Computed values

CeAcB12 [P4/mmm] | r2SCAN | nearest neighbours (B–B) 1.65 Å | nearest neighbours (Ce–B) 3.05 Å | nearest neighbours (Ac–B) 3.07 Å
Rb2RhCl4F2 [C2/m] | r2SCAN+rVV10 | Curie temperature 2.8 K | mean field temperature 4.2 K | Curie Weiss temperature 4.2 K | magnon bandwidth 4.9 meV | spin wave stiffness 6.9 meV Å² | exchange stiffness 0.01 pJ/m
Li2AgPaS4 [P2/m] | r2SCAN | electrons per atom (filled shells, Ag 4d) 9.8 | band centre from the valence band top (filled shells, Ag 4d) -3.47 eV | electrons per atom (filled shells, Pa 6d) 2.7 | electrons per atom (filled shells, Pa 5f) 1.7 | band centre from the valence band top (filled shells, Pa 5f) -2.14 eV | electrons per atom (filled shells, S 3p) 4.7
samarium chromate(V) [I4122] | r2SCAN+U shifted to the HSE06 gap (remark: 4f levels left out) | theoretical onset above band gap 0.21 eV | onset of direct absorption at 10 per μm 2.40 eV | direct absorption at 589 nm 0.00 per μm | efficiency of an ideal solar cell 0.5 μm thick by direct absorption 10.0 %
WCrB2 [Amm2] | r2SCAN | nearest neighbours (B–B) 1.81 Å | nearest neighbours (Cr–B) 2.25 Å | nearest neighbours (W–B) 2.29 Å
Li4CdGe2S7 [Cc] | r2SCAN | mean Bader basin volume (Li) 3.7 Å³ | mean Bader basin volume (Cd) 20.3 Å³ | mean Bader basin volume (Ge) 12.9 Å³ | mean Bader basin volume (S) 33.2 Å³
Zr3SnO4F6 [Fm-3m] | r2SCAN | nearest neighbours (Zr–O) 2.15 Å | nearest neighbours (Zr–F) 2.17 Å | nearest neighbours (Sn–O) 2.52 Å
Sr2Rh3O8 [C2/m] | r2SCAN | distance to the next valence band of its spin 0.06 eV
Mo3Cr3C [Fd-3m] | r2SCAN | states at the Fermi level per eV per atom of its element (Mo 4d) 0.85 | states at the Fermi level per eV per atom of its element (Cr 3d) 0.89 | states at the Fermi level per eV per atom of its element (C 2p) 0.096
TlNiPaS3 [Cmcm] | r2SCAN+SOC | r2SCAN gap with the coupling 0.41 eV
AgTaS3 [Pnma] | r2SCAN | nearest neighbours (Ta–S) 2.26 Å | nearest neighbours (Ag–S) 2.45 Å
Y2AgZn2 [C2/m] | r2SCAN | formation energy -0.3 eV per atom
C8H18O4S4 [C2/c] | r2SCAN+rVV10 | mean Bader charge (C) -0.04 e | mean Bader charge (H) 0.04 e | mean Bader charge (O) -1.34 e | mean Bader charge (S) 1.23 e
MgP8N14 [Cmcm] | r2SCAN | energy above hull 0.0 meV/atom | cohesive energy 4.76 eV/atom | density 3.16 g/cm³
Sc6AuZn5 [Cmmm] | r2SCAN | states at the Fermi level per eV per atom of its element (Sc 3d) 1.02 | states at the Fermi level per eV per atom of its element (Au 5d) 0.073 | states at the Fermi level per eV per atom of its element (Zn 3d) 0.017
Mg2HfZr3N6 [C2/m] | r2SCAN | interband ε2 (3 eV) 3.1 | interband ε2 (5 eV) 3.6
V3Mn2Fe [P4/mmm] | r2SCAN | net magnetic moment 0.2 μB per atom
ZrMoSi [Pmmn] | r2SCAN | quadrupole coupling size (Mo) 3.05 MHz | highest NQR line (Mo) 0.876 MHz | field gradient Vzz (Si) 1.81 ×10²¹ V/m² | field gradient's asymmetry (Si) 0.49
CaAgGa [C2/m] | r2SCAN | width of hyperbolic range 0.00 eV | mean interband ε2 from 800 to 2500 nm 32
RhPdSn4 [P4/mmm] | r2SCAN | interband ε2 (0.5 eV) 24 | interband ε2 (0.75 eV) 14 | interband ε2 (1 eV) 15 | interband ε2 (1.25 eV) 18 | interband ε2 (1.5 eV) 21 | interband ε2 (2 eV) 23
TbRh3C [Pm-3m] | r2SCAN (remark: metallic, and in good metals electrons carry most of the heat) | bulk over shear modulus 2.63 | longitudinal sound speed 5.39 km/s | transverse sound speed 2.71 km/s | mean sound speed 3.04 km/s | Debye temperature 372 K | minimum lattice thermal conductivity 1.0 W/(m K)
Ba4BiTe2Br [I4/mmm] | r2SCAN+rVV10 | field gradient Vzz (Br) 0.056 ×10²¹ V/m² | field gradient's asymmetry (Br) 0.00 | quadrupole coupling size (Br) 0.416 MHz | highest NQR line (Br) 0.208 MHz
Zr3Pd4Bi4 [I-42m] | r2SCAN | bulk modulus 100 GPa
CaCo2F6 [P-31m] | r2SCAN+U | quadrupole coupling size (Co) 98.4 MHz | highest NQR line (Co) 21.1 MHz | field gradient Vzz (F) -5.88 ×10²¹ V/m² | field gradient's asymmetry (F) 0.12
Sr(N3)Br [P21/m] | r2SCAN | r2SCAN gap without the coupling 4.40 eV
CuRhF6 [P-31c] | r2SCAN | nearest neighbours (Cu–F) 1.94 Å | nearest neighbours (Rh–F) 1.95 Å
Ta2MoPd [P4/mmm] | r2SCAN | formation energy -0.2 eV per atom
Rb2KBiBr6 [P21/c] | r2SCAN+SOC | valence spin splitting 0.00 meV | valence spin splitting coefficient α 0.00 eV Å | conduction spin splitting 0.00 meV | conduction spin splitting coefficient α 0.00 eV Å
NaBi2MnO6 [R3] | r2SCAN+U | magnetisation 0.18 T
KCuMnS3 [P21/m] | r2SCAN | net magnetic moment 0.0 μB per atom
La6GeSb2S3 [C2/m] | r2SCAN+rVV10 | absorption of a small sphere in water (400 to 700 nm) 13 μm²/μm³ | absorption of a small sphere in water (700 to 1350 nm) 9.3 μm²/μm³
Ag2Au9Ge [P4/mmm] | r2SCAN | nearest neighbours (Ag–Au) 2.90 Å | nearest neighbours (Au–Au) 2.90 Å | nearest neighbours (Au–Ge) 2.90 Å